DFT results

ordered PbTe0.5S0.5 [P4/mmm], (1 1 0) face, t_film = 12.6 Å / rev-vdW-DF2 / ionization energy: 4.62 eV
ordered Mg0.8Zn0.2O [Immm], (0 0 1) face, t_film = 14.8 Å / LDA / ionization energy: 4.89 eV